First-principles data

Task: estimate the MS1 result for Ti3VO8 (Pm).
Answer: largest atomic spin magnetic moment 0.960 Bohr magnetons

Task: estimate the PBEsol+D3(BJ) result for ZnGaF5 (Immm) (+1.5% uniaxial strain along [100]) (remark: doubtful).
Answer: harmonic average of the effective mass of holes over crystal directions 3.073 m_e